First-principles data

r2SCAN gives cubic perovskite AgNiF3 (Pm-3m) a total magnetic moment per atom of 0.0 μ_B/atom.